DFT-r2SCAN run on Mg at the Ir(111)/α-quartz SiO₂(0001) coincidence interface with O-terminated SiO₂, most stable site, one solute atom per 0.83 nm², matched at 13:4 surface cells, rotated by 13.9°, SiO2 strained by -0.4% and -0.4% (remark: an idealized interface, with no sites tried inside the SiO2; the partner has distorted; a lower, rearranged form isn't counted) finished: shortest Mg-O distance from the solute = 1.92 Å, shortest Mg-Si distance from the solute = 2.65 Å, net atomic charge of the Mg solute (Bader) = 1.76 e, Voronoi polyhedral volume of the Mg solute atom = 13.0 Å³